compound  symmetry  method  result  experiment
calcium nitride (Ca3N2)  I4/m, #87  r2SCAN  formation energy -0.8 eV atom⁻¹  Ca3N2 (Ia-3): formation enthalpy -103.2 kcal/mol
CoInSn2  I4/mmm, #139  r2SCAN  formation energy 0.1 eV atom⁻¹  -
Sr2ScCrAsO3 (102)  P4/nmm, #129  r2SCAN  surface energy σ 0.9 J m⁻²  -
AuScTe3  P21/m, #11  r2SCAN+rVV10  net magnetic moment μ 0.0 μ_B/atom  -
VCu2Bi  P-3, #147  r2SCAN+rVV10  net magnetic moment μ 0.0 μ_B/atom  -
Ca2AlOsO6 (110)  P21/c, #14  r2SCAN  surface energy σ 1.6 J m⁻²  -
RhPtZn2  P4/mmm, #123  r2SCAN  average volume per atom 14 Å³ per atom  -
Al(H2PO4)3  R3c  r2SCAN+rVV10  net magnetic moment μ 0.0 μ_B/atom  -
Ta5Ge  P-3, #147  r2SCAN  calculated density 15.49 g cm⁻³; decomposition energy ΔEd (compound minus competing phases) 55 meV atom⁻¹; cohesive energy Ec 7.44 eV atom⁻¹; electronic density of states at the Fermi level N(EF) 0.78 per eV per atom  -
BiTiOsO6  P21, #4  HSE06  calculated Eg^dir 2.10 eV; calculated density 7.81 g cm⁻³; decomposition energy ΔEd (compound minus competing phases) 78 meV atom⁻¹  -
Fe4Sc2O9  R-3c, #167  r2SCAN+U  energy gain of the lowest magnetic state found (collinear or noncollinear) over the trial's own order 3.3 meV per magnetic atom; non-collinear energy gain ΔE at fixed cell and atomic positions 5.8 meV per magnetic atom; angle between the closest noncollinear magnetic moments 119 degrees; stabilisation energy of non-collinear magnetic order with respect to the lowest-energy collinear order 3.3 meV per magnetic atom; stabilisation energy of non-coplanar magnetic order with respect to the lowest-energy planar or collinear order 0.5 meV per magnetic atom; stabilization energy of the lowest collinear or noncollinear state relative to the ferromagnet 212 meV per magnetic atom  -
AlGe2N3  Pca21, #29  r2SCAN  average volume per atom 13 Å³ per atom  -